DFT results

tetragonal RhPd2Cu (P4/mmm) / r²SCAN / bulk modulus: 194 GPa